Computed values

* RuNiGaMg (Pmmm): BEEF-vdW (remark: without LO-TO splitting) top zone-centre optical mode 353 cm^-1
* BaMgPt2Zn (I-4m2): HSE06 average DOS within approximately ±0.2 eV of the Fermi level 0.271 states/eV per atom, modulus of rigidity (Hill average) 28.24 GPa, E_VRH 75.19 GPa, stiffness matrix element C11 101.8 GPa, stiffness matrix element C12 48.58 GPa, stiffness matrix element C13 65.09 GPa